formula & symmetry & case & functional & result \\
\hline
tetragonal barium hafnium oxide Ba$_9$Hf$_7$O$_{21}$ & No. 123 & - & r²SCAN & crystal density 7.88 g/cc; cohesive energy 6.71 eV/atom; DOS(E$_F$) 0.032 per eV per atom \\
orthorhombic rubidium iridium oxide Rb$_3$IrO$_5$ & No. 63 & point defect V$_{\mathrm{O}}^{0}$, O-rich & r²SCAN & E$_f$ 1.11 eV \\